DFT results

With BEEF-vdW, we obtain for germanium-site gold (Au_Ge) in rhombohedral GeTe (1 out of 16) (remark: doubtful: it includes the strain energy of another functional's geometry) a substitution energy of 0.71 eV.